formula & symmetry & case & theory & remark & result \\
\hline
AgInSiS4 & I-4 & Al on Si's site & r²SCAN, against HSE06's band edges & - & acceptor transition level relative to the valence band maximum 0.66 eV; min(ET − EV, EC − ET) for the deepest defect level 0.66 eV; peak emission energy Eem of the defect 2.11 eV; classical capture barrier 7.98 eV \\
InRh₃Te₂S₃ & Pca2₁, #29 & - & r²SCAN+rVV10 & - & ΔEf -0.55 eV atom⁻¹ \\
NaBC & Cmce & interstitial H & the study of a defect (r²SCAN, against HSE06's band edges) & - & formation energy of the defect with the Fermi level at mid-gap, under growth conditions that favour it 1.41 eV \\
ScCo₂RuB₂ & Cmmm, #65 & (100) facet & DFT-r2SCAN & - & specific surface energy 2.50 J m⁻² \\
HgAs₂O₆ & P3̄1m, #162 & (101̄0) facet & DFT-r2SCAN & - & specific surface energy 0.77 J m⁻² \\
orthorhombic copper germanium selenide & Imm2, #44 & (010) facet & DFT-r2SCAN & - & workfunction 4.79 eV \\
Be₂B₂PN₅ & C2, #5 & (011) facet & DFT-r2SCAN & may be polar & specific surface energy 2.64 J m⁻² \\
Ba₃Sr₃ScInIr₂O₁₂ & R32, #155 & (011̄2) facet & DFT-r2SCAN & may be polar & specific surface energy 1.30 J m⁻² \\
RbGaSe2 & I4/mcm & - & the study of doping limits (r²SCAN, against HSE06's band edges) & - & n-type doping limit below the conduction band minimum 1.32 eV \\
ThNi₅ & P6/mmm, #191 & - & r²SCAN, from the Fermi surface & - & mean intraband plasma frequency 3.66 eV \\
MnNi₃Pt₄ & I4/mmm, #139 & - & DFT-r2SCAN & - & compression modulus 219 GPa \\
trimagnesium diarsenate & Cmce, #64 & - & DFT-HSE06 & - & calculated E_gap 5.13 eV \\